DFT results

- orthorhombic Al2SrSiO3N2 in #19: r2SCAN bulk modulus 126 GPa